First-principles data

| formula | system | functional | kinetic energy of the MoO along the normal (at 9.31 fs) [eV] | kinetic energy of the MoO along the normal (at 20.25 fs) [eV] | kinetic energy of the MoO along the normal (at 32.72 fs) [eV] | kinetic energy of the MoO along the normal (at 46.12 fs) [eV] | kinetic energy of the MoO along the normal (at 60.26 fs) [eV] | kinetic energy of the MoO along the normal (at 75.11 fs) [eV] |
|---|---|---|---|---|---|---|---|---|
| monolayer of MoS2, then modified (S replaced by O: 2.9 per nm²) | recoil ejection of MoO from the surface, kick along the outward normal to the group MoO as a whole with ligands that it shared with its neighbours, which has 4 Mo-S, 1 Mo-O and 2 O-Mo bonds to the surface and whose Mo lies 1.66 Å below the highest atom, 1.40 nm² cell at 0 K, one trajectory after a recoil of 19.29 eV | r2SCAN molecular dynamics | 15.71 | 10.00 | 8.25 | 7.87 | 6.91 | 5.45 |